Computed values

LaZrC [Pmmn]; optB88-vdW; E_form -0.49 eV/atom
tetragonal W3Si4 [I4/mmm]; HSE; E_form -0.31 eV/atom